First-principles data

Compound & Case & Method & Remark & E$_{sol}$ vs. Y$_2$O$_3$ (bixbyite, consumed) and HfO$_2$ (monoclinic, released) [eV per Y] & Absolute difference in vacuum-level step between the doped and undoped films [eV] \\
\hline
a free-standing (001) film of 6 cation layers cut from antipolar orthorhombic (Pbca) HfO2 & indexed on a 10.0 × 5.2 × 5.0 Å cell, bare, doped with 2 Y for Hf and 1 O vacancy per 52 Å² cell, dopants in the middle layers & LDA on r2SCAN+rVV10 geometries & not checked against measurements; includes a rearrangement of a face & 0.230 & 1.07 \\